Calculated properties

RPBE//r2SCAN+rVV10 run on SiO2(101) (α-cristobalite, 4.9 single silanols/nm²), reaction O-H* + Ti(OtBu)4 → O-Ti(OtBu)3* + tBuOH (first ligand exchange), periodic cell with a 1.63 nm² cross section (remark: not checked against measurements) finished: adsorption energy E_ads of the reactant (negative = exothermic) = 0.43 eV, reaction energy after byproduct desorption, relative to the separated reactants = -0.05 eV, ΔE_rxn (separated reactants → separated products, best site found) = 0.01 eV, E(adsorbed products before desorption) − E(separated reactants) = 1.45 eV, E_des of the gas-phase product = -1.50 eV